Computed values

SiC (carborundum) (P6̄m2, no. 187); DFT (LDA) (remark: doubtful: it includes the strain energy of another functional's geometry); energy relative to the R3m phase 1274 meV per atom